Calculated properties

With HSE06 on r²SCAN geometries, we obtain for an O atom (bonded to 3 Ga; 3.75 Å from the defect) at interstitial H (charge -1; as a hydroxyl; nearest metals Ga at 2.3 Å, In at 2.6 Å, In at 2.7 Å, Ga at 2.7 Å and Ga at 2.7 Å) in amorphous oxide of In and Ga in the atomic ratio 1:1 (remark: such values missed their lab check; a learned potential made the glass; metals trap two of the electrons, and in HSE06 such forms are almost never as stable as charge +1; includes a lasting rearrangement of the glass) a C_Q(¹⁷O) of 5.44 MHz.
With LAK on r²SCAN geometries, we obtain for an O atom (bonded to 3 In; 2.81 Å from the defect) at interstitial H (charge -1; as H on metal; nearest metals In at 1.9 Å, In at 2.0 Å, In at 2.8 Å, Zn at 3.0 Å and In at 3.2 Å) in amorphous oxide of In and Zn in the atomic ratio 5:1 (remark: such values missed their lab check; a learned potential made the glass; usually not the lowest form at this charge; includes a lasting rearrangement of the glass) a C_Q(¹⁷O) of 5.06 MHz.
Calculations on an O atom (bonded to 2 Ga and 2 Zn at 1.85 to 2.24 Å) in amorphous oxide of Ga and Zn in the atomic ratio 2:1 (defect-free, melt-quenched sample 5) with LAK on r²SCAN geometries (remark: such values missed their lab check; a learned potential made the glass) yield a C_Q(¹⁷O) of 2.56 MHz.
With HSE06 on r²SCAN geometries, we obtain for an O atom (bonded to 2 In and 2 Zn; 3.41 Å from the defect) at an O vacancy with one H 4.2 Å away (charge -1; as H on metal; the missing O was bonded to 1 In and 2 Ga; the metals nearest to the vacant site are Zn at 1.7 Å, In at 1.8 Å, In at 2.3 Å, In at 2.4 Å and Ga at 3.5 Å) in In-Ga-Zn oxide (amorphous, 4:1:1 metal atomic ratio) (remark: such values missed their lab check; a learned potential made the glass; metals trap two of the electrons, and in HSE06 such forms are almost never as stable as charge +1) a C_Q(¹⁷O) of 2.78 MHz.
Calculations on an O atom (bonded to 3 Ga; 2.85 Å from the defect) at an O vacancy with one H 2.8 Å away (charge -1; as H on metal; the missing O was bonded to 3 Ga; the metals nearest to the vacant site are Ga at 1.5 Å, Ga at 1.7 Å, Ga at 2.2 Å, Ga at 3.2 Å and Ga at 3.3 Å) in amorphous oxide of In and Ga in the atomic ratio 1:5 with LAK on r²SCAN geometries (remark: such values missed their lab check; a learned potential made the glass; metals trap two of the electrons, and in HSE06 such forms are almost never as stable as charge +1) yield a C_Q(¹⁷O) of 2.98 MHz.
Calculations on an O atom (bonded to 3 In and 1 Ga; 2.53 Å from the defect) at an O vacancy holding one H (charge +1; as H on metal; the missing O was bonded to 4 In; nearest metals In at 2.0 Å, In at 2.3 Å, In at 2.4 Å, In at 2.5 Å and In at 3.3 Å) in amorphous oxide of In and Ga in the atomic ratio 2:1 with LAK on r²SCAN geometries (remark: such values missed their lab check; a learned potential made the glass; includes a lasting rearrangement of the glass) yield a C_Q(¹⁷O) of -2.21 MHz.
Calculations on an O atom (bonded to 1 In and 2 Ga; 2.84 Å from the defect) at interstitial H (charge -1; as a hydroxyl; nearest metals Zn at 2.5 Å, Zn at 2.6 Å, Ga at 2.7 Å, In at 2.9 Å and Zn at 3.0 Å) in In-Ga-Zn oxide (amorphous, 1:1:2 metal atomic ratio) with r2SCAN (remark: such values missed their lab check; a learned potential made the glass; metals trap two of the electrons, and in HSE06 such forms are almost never as stable as charge +1; includes a lasting rearrangement of the glass) yield a C_Q(¹⁷O) of 5.64 MHz and an asymmetry parameter of the nuclear quadrupole interaction of 0.04.
With LAK on r²SCAN geometries, we obtain for an O atom (bonded to 3 Ga; 2.90 Å from the defect) at an O vacancy (charge +2; the missing O was bonded to 3 Ga; nearest metals Ga at 1.7 Å, Ga at 2.1 Å, Ga at 2.8 Å, Ga at 3.1 Å and Ga at 3.6 Å) in amorphous Ga2O3 (remark: such values missed their lab check; a learned potential made the glass; includes a lasting rearrangement of the glass) a C_Q(¹⁷O) of 4.09 MHz.
With LAK on r²SCAN geometries, we obtain for an O atom (bonded to 1 In, 1 Ga and 2 Zn; 3.96 Å from the defect) at interstitial H (charge -1; as a hydroxyl; nearest metals Ga at 2.6 Å, Ga at 2.7 Å, In at 2.9 Å, Ga at 3.0 Å and Ga at 3.4 Å) in a-InGaZnO4 (remark: such values missed their lab check; a learned potential made the glass; metals trap two of the electrons, and in HSE06 such forms are almost never as stable as charge +1; includes a lasting rearrangement of the glass) a C_Q(¹⁷O) of 3.50 MHz.
Calculations on an O atom (bonded to 4 Zn; 3.69 Å from the defect) at an O vacancy with one H 2.6 Å away (charge -1; as H on metal; the missing O was bonded to 1 Ga and 2 Zn; the metals nearest to the vacant site are Zn at 1.4 Å, Zn at 1.5 Å, Zn at 1.8 Å, Ga at 2.5 Å and Zn at 2.9 Å) in amorphous oxide of Ga and Zn in the atomic ratio 1:5 with LAK on r²SCAN geometries (remark: such values missed their lab check; a learned potential made the glass; it may ionize in a larger cell; metals trap two of the electrons, and in HSE06 such forms are almost never as stable as charge +1) yield a C_Q(¹⁷O) of 2.14 MHz.
Calculations on an O atom (bonded to 3 In and 1 Zn; 2.94 Å from the defect) at an O vacancy (charge 0; the missing O was bonded to 5 Zn; nearest metals Zn at 1.7 Å, Zn at 1.8 Å, Zn at 2.0 Å, Zn at 2.1 Å and Zn at 2.5 Å) in amorphous oxide of In and Zn in the atomic ratio 1:2 with HSE06 on r²SCAN geometries (remark: such values missed their lab check; a learned potential made the glass; it may ionize in a larger cell) yield a C_Q(¹⁷O) of 2.54 MHz.
Calculations on an O atom (bonded to 1 In and 2 Ga at 1.80 to 2.08 Å) in amorphous oxide of In and Ga in the atomic ratio 1:2 (defect-free, melt-quenched sample 7) with LAK on r²SCAN geometries (remark: such values missed their lab check; a learned potential made the glass) yield a C_Q(¹⁷O) of 4.50 MHz.
With r2SCAN, we obtain for an O atom (bonded to 1 Ga and 2 Zn; 3.09 Å from the defect) at an O vacancy holding one H (charge -1; as H on metal; the missing O was bonded to 2 Ga and 1 Zn; nearest metals Ga at 1.4 Å, Ga at 1.8 Å, Zn at 2.8 Å, Ga at 3.2 Å and Ga at 3.3 Å) in amorphous oxide of Ga and Zn in the atomic ratio 5:1 (remark: such values missed their lab check; a learned potential made the glass; metals trap two of the electrons) a C_Q(¹⁷O) of 5.24 MHz and an asymmetry parameter of the nuclear quadrupole interaction of 0.80.
With HSE06 on r²SCAN geometries, we obtain for an O atom (bonded to 1 In and 3 Zn; 3.63 Å from the defect) at interstitial H (charge -1; as a hydroxyl; nearest metals Zn at 2.5 Å, Zn at 2.6 Å, Ga at 2.7 Å, In at 2.7 Å and In at 2.8 Å) in In-Ga-Zn oxide (amorphous, 5:1:6 metal atomic ratio) (remark: such values missed their lab check; a learned potential made the glass; it may ionize in a larger cell; metals trap two of the electrons, and in HSE06 such forms are almost never as stable as charge +1; includes a lasting rearrangement of the glass) a C_Q(¹⁷O) of 3.22 MHz.
With r²SCAN with semicore states, we obtain for an O atom (bonded to 4 In at 2.14 to 2.21 Å) in a-In2O3 (defect-free, melt-quenched sample 5) (remark: such values missed their lab check; a learned potential made the glass) a C_Q(¹⁷O) of 1.52 MHz.
Calculations on an O atom (bonded to 4 Zn; to 1 In and 3 Zn without the defect; 3.14 Å from the defect) at interstitial H (charge -1; as a hydroxyl; nearest metals Ga at 2.5 Å, Zn at 2.7 Å, Ga at 2.8 Å, Zn at 2.9 Å and In at 2.9 Å) in In-Ga-Zn oxide (amorphous, 1:3:6 metal atomic ratio) with HSE06 on r²SCAN geometries (remark: such values missed their lab check; a learned potential made the glass; metals trap two of the electrons, and in HSE06 such forms are almost never as stable as charge +1; includes a lasting rearrangement of the glass; the sign means little, as η is near 1) yield a C_Q(¹⁷O) of -1.82 MHz.
Calculations on an O atom (bonded to 2 In, 1 Ga and 1 Zn; 2.35 Å from the defect) at an O vacancy holding one H (charge -1; as H on metal; the missing O was bonded to 3 In and 1 Ga; nearest metals Ga at 1.6 Å, In at 1.8 Å, In at 2.3 Å, In at 2.7 Å and In at 3.4 Å) in In-Ga-Zn oxide (amorphous, 3:1:1 metal atomic ratio) with HSE06 on r²SCAN geometries (remark: such values missed their lab check; a learned potential made the glass; metals trap two of the electrons, and in HSE06 such forms are almost never as stable as charge +1) yield a C_Q(¹⁷O) of 1.80 MHz.
Calculations on an O atom (bonded to 2 In and 2 Zn; 2.95 Å from the defect) at an O vacancy (charge +2; the missing O was bonded to 4 In and 1 Zn; nearest metals Zn at 2.3 Å, In at 2.4 Å, In at 2.4 Å, In at 2.5 Å and In at 2.8 Å) in amorphous oxide of In and Zn in the atomic ratio 2:1 with LAK on r²SCAN geometries (remark: such values missed their lab check; a learned potential made the glass; includes a lasting rearrangement of the glass; the sign means little, as η is near 1) yield a C_Q(¹⁷O) of 1.99 MHz.
With LAK on r²SCAN geometries, we obtain for an O atom (bonded to 1 In, 1 Ga and 1 Zn; 2.51 Å from the defect) at an O vacancy holding one H (charge -1; as H on metal; the missing O was bonded to 1 In, 1 Ga and 1 Zn; nearest metals In at 1.8 Å, Zn at 2.1 Å, Ga at 2.3 Å, In at 3.2 Å and In at 3.3 Å) in In-Ga-Zn oxide (amorphous, 2:3:1 metal atomic ratio) (remark: such values missed their lab check; a learned potential made the glass; it may ionize in a larger cell; metals trap two of the electrons, and in HSE06 such forms are almost never as stable as charge +1; includes a lasting rearrangement of the glass; the sign means little, as η is near 1) a C_Q(¹⁷O) of -3.14 MHz.
Calculations on an O atom (bonded to 2 Ga and 1 Zn; 2.73 Å from the defect) at interstitial H (charge -1; as a hydroxyl; nearest metals Ga at 2.4 Å, Zn at 2.4 Å, In at 2.7 Å, Ga at 3.0 Å and Ga at 3.0 Å) in In-Ga-Zn oxide (amorphous, 1:3:2 metal atomic ratio) with HSE06 on r²SCAN geometries (remark: such values missed their lab check; a learned potential made the glass; metals trap two of the electrons, and in HSE06 such forms are almost never as stable as charge +1) yield a C_Q(¹⁷O) of -4.59 MHz.
Calculations on an O atom (bonded to 3 In and 1 Ga at 1.91 to 2.30 Å) in In-Ga-Zn oxide (amorphous, 2:1:3 metal atomic ratio) (defect-free, melt-quenched sample 6) with LAK on r²SCAN geometries (remark: such values missed their lab check; a learned potential made the glass) yield a C_Q(¹⁷O) of 2.89 MHz.
Calculations on an O atom (bonded to 3 In and 1 Zn; 2.47 Å from the defect) at an O vacancy (charge +2; the missing O was bonded to 4 In; nearest metals In at 2.3 Å, In at 2.5 Å, In at 2.7 Å, In at 2.8 Å and Zn at 3.1 Å) in amorphous In-Zn oxide (In:Zn = 1:1) with r2SCAN (remark: such values missed their lab check; a learned potential made the glass; includes a lasting rearrangement of the glass) yield a C_Q(¹⁷O) of 2.65 MHz and an asymmetry parameter of the nuclear quadrupole interaction of 0.29.
With LAK on r²SCAN geometries, we obtain for an O atom (bonded to 3 Ga and 2 Zn at 1.90 to 2.48 Å) in In-Ga-Zn oxide (amorphous, 1:4:1 metal atomic ratio) (defect-free, melt-quenched sample 4) (remark: such values missed their lab check; a learned potential made the glass) a C_Q(¹⁷O) of 3.02 MHz.
With LAK on r²SCAN geometries, we obtain for an O atom (bonded to 2 Ga and 1 Zn at 1.88 to 1.95 Å) in In-Ga-Zn oxide (amorphous, 1:2:1 metal atomic ratio) (defect-free, melt-quenched sample 8) (remark: such values missed their lab check; a learned potential made the glass) a C_Q(¹⁷O) of 3.84 MHz.
Calculations on an O atom (bonded to 3 Ga at 1.85 to 1.89 Å) in amorphous Ga-Zn oxide (Ga:Zn = 1:2) (defect-free, quenched sample 4) with r²SCAN with semicore states (remark: such values missed their lab check; a learned potential made the glass) yield a C_Q(¹⁷O) of 5.82 MHz.
Calculations on an O atom (bonded to 1 In and 2 Ga; 2.80 Å from the defect) at interstitial H (charge -1; as a hydroxyl; nearest metals Ga at 2.3 Å, Ga at 2.4 Å, In at 2.8 Å, In at 3.0 Å and In at 3.1 Å) in amorphous oxide of In and Ga in the atomic ratio 3:1 with HSE06 on r²SCAN geometries (remark: such values missed their lab check; a learned potential made the glass; it may ionize in a larger cell; metals trap two of the electrons, and in HSE06 such forms are almost never as stable as charge +1) yield a C_Q(¹⁷O) of -4.21 MHz.
Calculations on an O atom (bonded to 3 Ga; 2.22 Å from the defect) at an O vacancy (charge 0; the missing O was bonded to 2 Ga and 1 Zn; nearest metals Ga at 1.4 Å, Zn at 1.9 Å, Ga at 2.0 Å, Ga at 3.3 Å and Ga at 3.4 Å) in amorphous oxide of Ga and Zn in the atomic ratio 1:1 with r2SCAN (remark: such values missed their lab check; a learned potential made the glass) yield a C_Q(¹⁷O) of 6.24 MHz and an asymmetry parameter of the nuclear quadrupole interaction of 0.27.
Calculations on an O atom (bonded to 1 In and 3 Zn; 2.69 Å from the defect) at an O vacancy holding two H (charge 0; as two H on metals; the missing O was bonded to 2 In and 2 Zn; nearest metals Zn at 2.1 Å, Zn at 2.1 Å, In at 2.2 Å, In at 2.8 Å and Zn at 3.2 Å) in amorphous oxide of In and Zn in the atomic ratio 1:5 with LAK on r²SCAN geometries (remark: such values missed their lab check; a learned potential made the glass; the sign means little, as η is near 1) yield a C_Q(¹⁷O) of 1.39 MHz.
With HSE06 on r²SCAN geometries, we obtain for an O atom (bonded to 1 In and 2 Ga; 3.41 Å from the defect) at interstitial H (charge -1; as a hydroxyl; nearest metals In at 2.4 Å, Ga at 2.5 Å, In at 2.8 Å, In at 2.8 Å and In at 3.2 Å) in amorphous In-Ga-Zn oxide (In:Ga:Zn = 2:1:1) (remark: such values missed their lab check; a learned potential made the glass; it may ionize in a larger cell; metals trap two of the electrons, and in HSE06 such forms are almost never as stable as charge +1; includes a lasting rearrangement of the glass; the sign means little, as η is near 1) a C_Q(¹⁷O) of 5.11 MHz.